Calculated properties

Formula & Symmetry & Functional & Result \\
\hline
Ca₃Pt₃Ga₈ & Immm, orthorhombic & DFT-r2SCAN & mean Bader basin volume (Ca) 13.4 Å³; mean Bader basin volume (Pt) 23.9 Å³; mean Bader basin volume (Ga) 18.7 Å³ \\
ScFeRhSi₂ & I4̄m2, tetragonal & r2SCAN+SOC & magnetic anisotropy constant 0.20 MJ/m³; magnetic anisotropy energy 0.092 meV per magnetic atom \\
HfTaW₁₄ & Cmmm, orthorhombic & DFT-r2SCAN & resistivity times mean free path along worst axis 12.4 ×10⁻¹⁶ Ω m² \\
Ni₃AlO₆ & P3̄m1, trigonal & r2SCAN+U & volume 10 Å³ per atom \\